First-principles data

CoPtGe2 [P21/m] / DFT (r2SCAN) / shear modulus μ: 85 GPa / Young's modulus (Y): 219 GPa
trigonal K3Ba2La3Pt4Zn4C12 [P3m1] / r²SCAN+rVV10 / formation enthalpy: -0.4 eV per atom
trigonal LiMg3IrPtGa2 [P-3m1] / r²SCAN+rVV10 / net spin moment: 0.0 μB per atom
monoclinic Co35BO35N [Pm] / r²SCAN+U / maximum magnetic moment on an individual atom: 2.46 μB / saturation magnetization: 0.00 T / energy change from FM to the most stable non-FM ordering: -59 meV per magnetic atom